Calculated properties

DFT-PBE gives CrMnTe2 in Imm2 a magnetic moment of 2.0 μB per atom.

DFT-PBE gives PdNi in P-6m2 (-0.75% biaxial strain in the (10-10) plane) a magnetic moment of 0.6 μB per atom.

DFT (LDA) predicts that MnGa in Pm-3m (on the lattice of MnNi) has a magnetic moment of 0.0 μB per atom.

DFT-PBEsol predicts that MgNiTi2O6 in R3, #146 (-1% equibiaxial strain in (0001)) has a magnetic moment of 0.2 μB per atom.

AM05 gives CrVCN in R3m a magnetic moment of 0.4 μB per atom.

DFT-PBEsol gives Na3Cr3GeO8 in P2/m, #10 (uniaxially strained by -1% along [010]) a magnetic moment of 0.2 μB per atom.

PW91 predicts that Co4B3 in C2/c (+3% biaxial strain in the (100) plane) has a magnetic moment of 0.1 μB per atom.

DFT-r2SCAN predicts that NaMnNiF6 in C2/c has a magnetic moment of 0.7 μB per atom.

DFT-PBEsol predicts that Ti2CrN3 in P-3m1, #164 has a magnetic moment of 0.4 μB per atom.

DFT-PBEsol gives CsCrP2Se7 in C2, #5 (uniaxially strained by -0.5% along [100]) a magnetic moment of 0.3 μB per atom.

WC predicts that NaMg14V in P-6m2, #187 has a magnetic moment of 0.2 μB per atom.

DFT-HSE06 gives iron orthotantalate in C2/m, #12 a magnetic moment of 0.8 μB per atom.

rVV10 gives Cd2FeClBr5 in P3m1, #156 (constrained to the Mg2FeClBr5 lattice) a magnetic moment of 0.4 μB per atom.

vdW-DF-cx predicts that SbVS4 in P63/mmc, #194 (ferromagnetic) has a magnetic moment of 0.1 μB per atom.

PBE+U gives InFeO3 in Cmcm, #63 a magnetic moment of 0.0 μB per atom.

DFT-PBEsol gives GdPt4In in F-43m, #216 a magnetic moment of 1.2 μB per atom.